rhombohedral Ba4O3 in R-3m
functional: optB86b-vdW
magnetization M: 0.00 μB per atom

Ti4SiC3 MAX phase (10-15) surface
functional: PBEsol
γ_surf: 3.06 J m-2

monoclinic ordered Na1.5Li0.5BeF4 in C2/c
functional: PBEsol
remark: without LO-TO splitting
highest optical phonon frequency at Γ: 906 cm⁻¹

tetragonal Ti8O5N3F8 in P4/mmm
functional: r²SCAN, for the best-conducting or the mean polarisation
remark: above a zero of ε1 at 0.80 eV that is too damped to count
lowest plasmon energy for the most conductive or the average polarisation: 2.03 eV